Calculated properties

calcium metagermanate wollastonite in P-1, Se at the O position (Se_O) (site 8 of 9), 1/18 substitution | MACE-MPA-0 (machine-learned potential) | substitution energy 3.8 eV
ScBi2AlO6 in P2_1/c, Cd at the Bi position (Cd_Bi), 1/8 substitution | vdW-DF3-opt1 (remark: doubtful: it includes the strain energy of another functional's geometry) | substitution energy 1.3 eV
YAlCO in R-3m, N substituting for C, 1 in 8 | GGA-PBEsol (remark: doubtful) | substitution energy -2.1 eV
Sr2MgAg in Fm-3m, Ba substituting for Sr, 1 in 16 | r²SCAN | substitution energy 0.0 eV
zirconium tritelluride in P2_1/m, Ti at the Zr position (Ti_Zr), 1/8 substitution | rVV10 | substitution energy 0.9 eV
A15 Cr3Rh, Ru at the Rh position (Ru_Rh), 1/8 substitution | GGA-PBEsol (remark: doubtful: the cells may be in different spin or electronic states, so their differences needn't come from the stated change) | substitution energy 0.1 eV
Zr2PdAl in P4/mmm, Ta at the Zr position (Ta_Zr), 1/16 substitution | rev-vdW-DF2 (remark: doubtful: it includes the strain energy of another functional's geometry) | substitution energy 0.7 eV
LaSc3Al8 in Cm, Ti at the Sc position (Ti_Sc) (next to 12 Al, 3 La and 1 Sc), 1/9 substitution | r²SCAN | substitution energy 0.9 eV
MgCd3Te4 in Pmm2, Hg substituting for Cd (site 1 of 2), 1 in 12 | r²SCAN | substitution energy 0.8 eV
Cu2SiS3 in Cmc2_1, Sb at the Cu position (Sb_Cu), 1/12 substitution | HSE06 | substitution energy 3.2 eV
ordered Ge0.75Si0.25 in R3m, As at the Ge position (As_Ge) (site 4 of 12), 1/36 substitution | GGA-PBEsol (remark: doubtful: it relaxed to a cell whose proportions differ from the given one's by over 8%) | substitution energy 0.6 eV
SnSi5C4Ge2 in Pmm2, As substituting for C (site 1 of 4), 1 in 16 | MACE-MPA-0 (machine-learned potential) (remark: doubtful: it relaxed to a cell whose proportions differ from the given one's by over 8%) | substitution energy 0.8 eV
strontium orthostannate in P4_2/ncm, Pt at the Sn position (Pt_Sn), 1/4 substitution | r²SCAN+rVV10 | substitution energy 3.9 eV
α-lithium nitride, C at the N position (C_N), 1/8 substitution | GGA-PBEsol | substitution energy 4.0 eV
ordered GaP0.25As0.75 in Pm, Se at the As position (Se_As) (site 5 of 6), 1/12 substitution | LDA (remark: doubtful: it includes the strain energy of another functional's geometry) | substitution energy 0.4 eV
CuAl3As2Se2 in P-4m2, P substituting for As, 1 in 8 | r²SCAN | substitution energy -0.2 eV
GeBi4Se7 in P-3m1, Zn at the Bi position (Zn_Bi) (site 2 of 2), 1/12 substitution | rev-vdW-DF2 | substitution energy 0.6 eV
NbAu2 in I4/mmm, W at the Nb position (W_Nb), 1/9 substitution | r²SCAN+D3(BJ)-ATM | substitution energy 1.3 eV
Ge5Si7 in Pm, As at the Ge position (As_Ge) (site 1 of 5), 1/10 substitution | r²SCAN | substitution energy 0.6 eV
BaPd5 in P6/mmm, K at the Ba position (K_Ba), 1/6 substitution | GGA-PBEsol (remark: doubtful: two programs disagree under PBEsol) | substitution energy 2.5 eV
PtGaSi in F-43m, Pb at the Si position (Pb_Si), 1/8 substitution | GGA-PBEsol | substitution energy 1.3 eV
germanium carbide in P3m1, N at the C position (N_C) (site 4 of 5), 1/15 substitution | MACE-MPA-0+D3(BJ) (machine-learned potential) | substitution energy -0.4 eV
Zr3Ta3Al2C4 in P3m1, Zn at the Al position (Zn_Al) (next to 6 Al, 3 Ta and 3 Zr), 1/6 substitution | r²SCAN+SOC | substitution energy 0.7 eV
Cu2Sn in P4/nmm, Bi at the Sn position (Bi_Sn), 1/8 substitution | mBEEF (remark: doubtful: it includes the strain energy of another functional's geometry) | substitution energy 0.4 eV
anti-Th3P4-type Yb4As3, Sr at the Yb position (Sr_Yb), 1/16 substitution | PET-OMat-S (machine-learned potential) | substitution energy 0.6 eV
CaCo2Ga3 in Cmcm, Cd at the Ga position (Cd_Ga) (9-fold site), 1/12 substitution | vdW-DF-cx (remark: doubtful: it includes the strain energy of another functional's geometry) | substitution energy 1.4 eV
Mg3ZrCu4 in R-3m, Mo at the Zr position (Mo_Zr), 1/4 substitution | rev-vdW-DF2 (remark: doubtful: it includes the strain energy of another functional's geometry) | substitution energy 1.8 eV
cotunnite HfO2 in Pnma, Lu substituting for Hf, 1 in 8 | r²SCAN (remark: doubtful: two programs disagree under PBEsol) | substitution energy 2.5 eV
La9AlSn2 in P4/mmm, In at the Sn position (In_Sn), 1/4 substitution | r²SCAN | substitution energy 0.6 eV
ThCoSb in F-43m, Pt at the Co position (Pt_Co), 1/8 substitution | GGA-PBEsol | substitution energy -0.7 eV
L21 TiCu2Al, Ga at the Al position (Ga_Al), 1/8 substitution | optB88-vdW (remark: doubtful: it includes the strain energy of another functional's geometry) | substitution energy 0.4 eV
lime (calcium oxide), Si at the O position (Si_O), 1/16 substitution | HSE06 (remark: doubtful: it includes the strain energy of another functional's geometry) | substitution energy 11.1 eV